DFT results

Ba2AgIO6 in Fm-3m
functional: HSE06, on r2SCAN+rVV10's cells
rate of change of the HSE06 band gap with pressure: -27 meV per GPa
HSE06 hydrostatic gap deformation potential ∂E_g/∂ln V: 2.88 eV

SrCs4S3 in No. 36
functional: HSE06, on r2SCAN's cells
rate of change of the HSE06 band gap with pressure: 140 meV per GPa
HSE06 hydrostatic gap deformation potential ∂E_g/∂ln V: -2.10 eV

LiNaRb2Te2 in No. 115
functional: HSE06, on r2SCAN+rVV10's cells
rate of change of the HSE06 band gap with pressure: 173 meV per GPa
HSE06 hydrostatic gap deformation potential ∂E_g/∂ln V: -3.40 eV

Cs5S2Cl in P212121
functional: HSE06, on r2SCAN+rVV10's cells
rate of change of the HSE06 band gap with pressure: 243 meV per GPa
HSE06 hydrostatic gap deformation potential ∂E_g/∂ln V: -3.51 eV

Sr4SiI4 in No. 12
functional: HSE06, on r2SCAN+rVV10's cells
rate of change of the HSE06 band gap with pressure: -201 meV per GPa
HSE06 hydrostatic gap deformation potential ∂E_g/∂ln V: 3.47 eV

TlVF6 in R-3
functional: HSE06, on r2SCAN's cells
rate of change of the HSE06 band gap with pressure: -302 meV per GPa
HSE06 hydrostatic gap deformation potential ∂E_g/∂ln V: 5.92 eV

AuRbSe in No. 63
functional: HSE06, on r2SCAN+rVV10's cells
rate of change of the HSE06 band gap with pressure: -19 meV per GPa
HSE06 hydrostatic gap deformation potential ∂E_g/∂ln V: 0.34 eV

α-Hg3S2Cl2
functional: HSE06, on r2SCAN+rVV10's cells
rate of change of the HSE06 band gap with pressure: 2.0 meV per GPa
HSE06 hydrostatic gap deformation potential ∂E_g/∂ln V: -0.07 eV